DFT results

formula	case	method	remark	result
HfSSe over HfS<sub>2</sub> (Se, Hf and S planes from the bottom up) under AbC AbC-to-AbC BcA sliding	sites lettered from the bottom, anions in capitals, strained to a common lattice	rev-vdW-DF2	not checked against measurements	lattice constant 3.645 Å; change in the electrostatic potential step (vacuum above minus below) 33.6 mV; switchable 2D polarization (half the magnitude of the change in the vertical dipole per area) 0.149 pC/m
SiO<sub>2</sub>(101) (α-cristobalite, 4.9 single silanols/nm²)	reaction O-H* + BCl3 + H2O → O-BCl2* + HCl + H2O (first ligand exchange), 1.63 nm² cell	r²SCAN+rVV10	-	highest occupied level of the slab (before the step, relative to vacuum) -8.31 eV; lowest unoccupied level of the slab (before the step, relative to vacuum) -1.59 eV; highest occupied level of the slab (after the step, with any gaseous product gone, relative to vacuum) -8.30 eV; lowest unoccupied level of the slab (after the step, with any gaseous product gone, relative to vacuum) -1.67 eV
H-covered GaN(0001) with a 2×2 N-adatom reconstruction	reaction AlCl3(g) + H* → AlCl2* + HCl(g) (exchange with a surface group; the molecule's Cl atom bonds to the surface group's H atom, and the rest of the molecule stays on the surface) at a surface N adatom, 1.05 nm² cell	RPBE//r²SCAN+rVV10	not checked against measurements; a lower path may exist; no saddle was found	activation barrier (from the adsorbed state) 2.70 eV
diffusion of the pair of substitutional O and a vacancy on N sites along the (11-22) twin boundary in WC-type TaN	-	r2SCAN	not checked against measurements	migration barrier (along [1-100]) 2.74 eV; migration barrier (along [11-2-3]) 2.56 eV; migration barrier in the easiest direction minus the bulk's -1.52 eV; migration barrier in the easiest direction minus the bulk's, plus the segregation energy -4.03 eV